Within DFT-PBEsol, the (0001) surface plane of Au3Cu3Ga (P63/m) (thickness t = 9.0 Å) is found to have a specific surface energy of 1.1 J/m². Ga_Cu in SrCu3O4 (Pm-3n) (1 in every 12 substituted) was studied in hybrid DFT (HSE06), where its mean density of states in a window of roughly ±0.4 eV centred on EF equals 0.276 states/eV per atom.